compound; case; theory; remark; mean initial-state ΔE_B(O 1s) relative to the same atoms with no defect [eV]
low-density a-InGaZnO4 model with ρ = 4.75 g·cm⁻³; "11 non-hydroxyl O atoms (those within 4 Å of the defect) at interstitial H (charge -1; as a hydroxyl; nearest metals Ga at 2.4 Å, Zn at 2.6 Å, In at 2.6 Å, Ga at 3.0 Å and Ga at 3.1 Å)"; DFT (r2SCAN); "not checked against measurements; a learned potential made the glass; metals trap two of the electrons, and in HSE06 such forms are almost never as stable as charge +1; includes a lasting rearrangement of the glass; without the cell's charged background, about 0.2 eV higher per unit of positive charge"; 0.06